Calculated properties

- HCO adsorbed on the Ru(0001) surface with 1.9 preadsorbed EtCp ligands per nm², simulation cell of 1.59 nm² in the surface plane: rev-vdW-DF2 (remark: an adsorbed state may be short-lived) sum of net atomic Bader charges over the adsorbate -0.52 e, work function shift upon adsorption -0.02 eV, highest harmonic wavenumber of the adsorbate 2765 1/cm
- Mo(110) slab carrying adsorbed Mo(cyclo[CCHCHCHCHCH]): rev-vdW-DF2 sum of net atomic Bader charges over the adsorbate -1.05 e, ΔΦ upon adsorption (1 adsorbate per 1.12 nm²) -0.69 eV, highest harmonic wavenumber of the adsorbate 3064 1/cm
- SiH<sub>4</sub> on chlorinated rutile TiO<sub>2</sub>(110) (2.6 terminal Cl and 2.6 bridging Cl per nm²), molecular adsorption, coverage 0.87 nm⁻²: r2SCAN+rVV10 (remark: at best metastable, as a reacted form is lower in r2SCAN+rVV10) adsorbate charge state from Bader charge analysis (net charge, electron gain negative) 0.06 e, E<sub>vac</sub>(after adsorption) − E<sub>vac</sub>(before adsorption) -0.30 eV
- ethylene glycol adsorbed on α-cristobalite SiO2(101) with 4.9 single silanols per nm², coverage 0.61 per nm², intact: r2SCAN+rVV10 adsorbate charge state from Bader charge analysis (net charge, electron gain negative) 0.05 e, E<sub>vac</sub>(after adsorption) − E<sub>vac</sub>(before adsorption) -0.47 eV
- ZnF on the (111) surface of iridium: rev-vdW-DF2 sum of net atomic Bader charges over the adsorbate 0.16 e, ΔΦ upon adsorption (1 adsorbate per 1.03 nm²) 0.86 eV, highest harmonic wavenumber of the adsorbate 631 1/cm
- OH adsorbed on Si(100)-(2×1), with one Cl on each dimer atom, coverage 0.85 per nm², intact: r2SCAN+rVV10 (remark: at best metastable, as a reacted form is lower in r2SCAN+rVV10; a bond of the surface opens) adsorbate charge state from Bader charge analysis (net charge, electron gain negative) -0.84 e, E<sub>vac</sub>(after adsorption) − E<sub>vac</sub>(before adsorption) -0.20 eV, absolute Hirshfeld spin moment of the adsorbate 0.00 μB
- clean Co(0001) surface with adsorbed methanol, molecular adsorption, coverage 1.19 nm⁻²: r2SCAN+rVV10 adsorbate charge state from Bader charge analysis (net charge, electron gain negative) 0.00 e, Δφ upon adsorption -0.97 eV, absolute Hirshfeld spin moment of the adsorbate 0.03 μB
- HF adsorbed on amorphous Al2O3 with 7.2 OH per nm², coverage 0.90 per nm², intact: r2SCAN+rVV10 (remark: one small patch, and a learned potential made the glass; the surface is metastable, as it has a lower form; at best metastable, as a reacted form is lower in r2SCAN+rVV10) adsorbate charge state from Bader charge analysis (net charge, electron gain negative) -0.08 e, E<sub>vac</sub>(after adsorption) − E<sub>vac</sub>(before adsorption) 0.38 eV